Calculated properties

| crystal | symmetry | functional | highest longitudinal-optic (LO) polar mode frequency [cm-1] |
|---|---|---|---|
| hexagonal W$_2$SeS$_3$ | P$\bar{6}$m2 | r²SCAN and r²SCAN+rVV10 | 437 |